| Crystal | Case | Theory | Remark | Result |
|---|---|---|---|---|
| decomposition of adsorbed SiHN(CH3)2 to adsorbed N(CH3)2 and adsorbed SiH on Ni/Si-terminated NiSi(111) | - | optB88-vdW//rev-vdW-DF2 | the same calculation in rev-vdW-DF2 missed its lab check | energy barrier for the surface reaction from the adsorbed initial state 0.21 eV |
| HCOOH(ads) → COOH(ads) + H(ads) on Mo(110) at an O precoverage of 6.2 nm⁻² | periodic surface cell of 1.12 square nanometres | rev-vdW-DF2 | this method missed its lab check on clean surfaces' barriers; the layer rearranges into a higher form than its reference, and a lower one may exist; the barrier may be too high, as the path starts above the reactants' lowest state | energy barrier for the surface reaction from the adsorbed initial state 0.37 eV |
| the reaction CH3NC(CH3)O* → CH3C(O)NCH2* + H* on Ir(111) | - | r2SCAN+rVV10//rev-vdW-DF2 | the same calculation in rev-vdW-DF2 missed its lab check | energy barrier for the surface reaction from the adsorbed initial state 0.80 eV |
| the reaction Rh(C2H4)2(Cp)* → Rh(C2H4)(Cp)* + C2H4* on Rh(111) | - | r2SCAN+rVV10//rev-vdW-DF2 | the same calculation in rev-vdW-DF2 missed its lab check; a lower path, on which other bonds change too, may exist; the slab's lower magnetic state isn't used | energy barrier for the surface reaction from the adsorbed initial state 1.58 eV; apparent activation energy relative to the gas-phase reactant -0.19 eV |